{"compound": "GaN in the flat-layer P6_3/mmc-type hexagonal structure (planarity imposed), 16.7% of cation sites occupied by Sc", "system": "in-plane lattice fixed to that of wurtzite (0001) at +1% biaxial strain, one Ga40Sc8N48 special quasirandom structure", "method": "r²SCAN", "remark": "not checked against measurements", "lattice parameter a [Å]": 3.274, "cell length c [Å]": 4.900}
{"compound": "SiBr3N(CH3)2 adsorbed on Si-terminated TiSi(210) (axes b < c < a)", "method": "rev-vdW-DF2", "vibrational zero-point energy change accompanying adsorption [eV]": 0, "q_Bader(ads) [e]": -0.10, "work function change upon adsorption at one adsorbate per 0.97 nm² [eV]": -0.50, "highest harmonic vibrational frequency of the adsorbate [cm⁻¹]": 3040}
{"compound": "θ-alumina", "system": "fluorine substitutional on oxygen complexed with a nitrogen substitutional on oxygen (F_{O}–N_{O}), energetically preferred configuration in each charge state", "method": "HSE06", "remark": "the supercell may bias an open shell's anisotropy; not checked against measurements", "hydrostatic strain-induced shift in formation energy for charge state q = +1 at ΔV/V = -1.5%, with EF at the valence band maximum [meV]": 79, "hydrostatic strain-induced shift in formation energy for charge state q = +1 at ΔV/V = +1.5%, with EF at the valence band maximum [meV]": -81, "formation energy at -2% (001) biaxial strain relative to the unstrained crystal, charge state +1, Fermi level at the valence band maximum [meV]": 208, "formation energy at +2% (001) biaxial strain relative to the unstrained crystal, charge state +1, Fermi level at the valence band maximum [meV]": -243, "strain-induced shift in formation energy for charge state q = +1 with EF at the valence band maximum, uniaxial stress along [100], ε = -1% [meV]": 18, "strain-induced shift in formation energy for charge state q = +1 with EF at the valence band maximum, uniaxial stress along [100], ε = +1% [meV]": -21}
{"compound": "surface reaction CH2CHCHCH_ads → CHCHCHCH_ads + H_ads on TiN(100), N/Ti termination", "method": "RPBE//rev-vdW-DF2", "intrinsic activation energy of the surface step, from the adsorbed reactant [eV]": 1.41}
{"compound": "a-InGaZnO4 slab with 6.9 surface OH per nm²", "system": "reaction [C6H5N]H* + Hf(NMe2)4 → [C6H5N]Hf(NMe2)3* + HNMe2 (Hf(NMe2)4 = tetrakis(dimethylamido)hafnium) at a full inhibitor layer of aniline (bound by aniline + OH* → C6H6N* + H2O; 4.3 per nm²), cell footprint 1.16 nm²", "method": "optB88-vdW//r2SCAN+rVV10", "remark": "not checked against measurements; one patch of a glass that a learned potential made; the slab has a lower form", "ΔE_rxn (separated reactants → separated products) [eV]": 1.90}
{"compound": "a-SiO2 slab with 4.1 surface OH per nm²", "system": "tetrakis(dimethylamido)molybdenum adsorbed on a full inhibitor layer of acetic acid (bound by AcOH + OH* → C2H3O2* + H2O; 3.4 per nm²), less one molecule per cell,, cell footprint 1.45 nm²", "method": "HSE06-D3(BJ)//r2SCAN+rVV10", "remark": "not checked against measurements; one patch of a glass that a learned potential made; the slab has a lower form", "molecular ΔE_ads (negative for binding) [eV]": -0.49}
{"compound": "an interstitial N2 molecule in amorphous In-Ga-Zn oxide (In:Ga:Zn = 3:2:1)", "system": "mean over sites beside voids, Fermi level at the conduction band minimum, against N2 gas", "method": "HSE06", "remark": "a learned potential made the glass; not checked against measurements; without dispersion", "formation energy of the defect in the 0 charge state [eV]": 1.55}
{"compound": "intermediate of the gas-phase ligand exchange NiCp2 + AlH3 → NiHCp + AlH2Cp", "system": "on the triplet surface, with both reactant-side and product-side bonds", "method": "ωB97X-D3(BJ)", "Ni–C distance (bond broken in the reaction) [Å]": 2.21, "Ni-C Mayer bond order (bond broken by the reaction)": 0.80, "Al–H distance (bond broken in the reaction) [Å]": 1.68, "Al-H Mayer bond order (bond broken by the reaction)": 0.54, "Ni–H separation for the bond created by the reaction [Å]": 1.65, "Mayer bond order of the Ni–H bond formed in the reaction": 0.46}